DFT results

Within r2SCAN, harmonic, La3YI2O12Cl2 (P21212) (element: I) is found to have a root-mean-square displacement of I along one axis at 298 K by r2SCAN of 0.064 Å.